## Cu3Au-type Ir$_{3}$Ti, Nb on the Ti site, on 1 of 8 sublattice sites
rMS-RPBEl results
substitutional energy: 0.29 eV